First-principles data

We ran r2SCAN meta-GGA on BaHf(AsO4)2 [C2/m] (remark: has imaginary modes) and found that its min. phonon freq. (imag. as negative) is -42 cm-1, its maximum phonon frequency is 978 cm-1 and its frequency of the highest longitudinal optical (LO) mode at the Γ point is 963 cm-1.

When B2 TiRh [Pm-3m, #221] is calculated with r2SCAN meta-GGA (remark: has imaginary modes), the min. phonon freq. (imag. as negative) is -47 cm-1 and the maximum phonon frequency is 267 cm-1.

When Ba₂SnTe₃ [C2/c, #15] is calculated with r2SCAN+rVV10 (remark: has imaginary modes), the min. phonon freq. (imag. as negative) is -11 cm-1, the maximum phonon frequency is 146 cm-1 and the frequency of the highest longitudinal optical (LO) mode at the Γ point is 146 cm-1.

When BaIr₄S₈ [C2/m, #12] is calculated with r2SCAN meta-GGA (remark: has imaginary modes), the min. phonon freq. (imag. as negative) is -27 cm-1 and the maximum phonon frequency is 473 cm-1.

We ran r2SCAN meta-GGA on MgHfF₆ [Fm-3m, #225] (remark: has imaginary modes) and found that its min. phonon freq. (imag. as negative) is -21 cm-1 and its maximum phonon frequency is 677 cm-1.

When Ba₄HfTi₃O₁₂ [I4mm, #107] is calculated with r2SCAN meta-GGA (remark: has imaginary modes), the min. phonon freq. (imag. as negative) is -229 cm-1 and the maximum phonon frequency is 795 cm-1.

When Cs₃As₂F₉ [P-3m1, #164] is calculated with r2SCAN meta-GGA (remark: has imaginary modes), the min. phonon freq. (imag. as negative) is -164 cm-1, the maximum phonon frequency is 557 cm-1 and the frequency of the highest longitudinal optical (LO) mode at the Γ point is 557 cm-1.

When Ba₄Au₂O [P2₁/m, #11] is calculated with r2SCAN meta-GGA (remark: has imaginary modes), the min. phonon freq. (imag. as negative) is -20 cm-1 and the maximum phonon frequency is 295 cm-1.

We ran r2SCAN+U on BaGaCr2O8 [P-3] (remark: has imaginary modes) and found that its min. phonon freq. (imag. as negative) is -143 cm-1.

We ran r2SCAN meta-GGA on Ba₂TaO₃N [Cmcm, #63] (remark: has imaginary modes) and found that its min. phonon freq. (imag. as negative) is -62 cm-1, its maximum phonon frequency is 951 cm-1 and its frequency of the highest longitudinal optical (LO) mode at the Γ point is 951 cm-1.

We ran r2SCAN meta-GGA on Ba₃Y₂OsO₉ [P-3m1, #164] (remark: has imaginary modes) and found that its min. phonon freq. (imag. as negative) is -107 cm-1.

When Ba₃VO₅ [P4/ncc, #130] is calculated with r2SCAN+U (remark: has imaginary modes), the min. phonon freq. (imag. as negative) is -51 cm-1 and the maximum phonon frequency is 813 cm-1.